Crystal	Case	Method	Remark	Average first-shell distance around osmium [angstrom]	Smallest interatomic separation between Os and its nearest neighbors (NN) [angstrom]	d_max(Os–NN) [angstrom]	off-site displacement of the osmium atom [angstrom]	Mean nearest-neighbour distance at the substitution site in the pristine host [angstrom]	Mean Δa/a0 (free cell) [%]
2H-MoTe2 (P63/mmc) with Os on 4.17% of the Mo sites (5.4×10²⁰ cm⁻³)	bulk layered crystal, periodic array of neutral dopants, at the undoped r2SCAN+rVV10 lattice, site symmetry mm2	r2SCAN+rVV10	not checked against measurements	2.677	2.603	2.714	0.36	2.722	0.035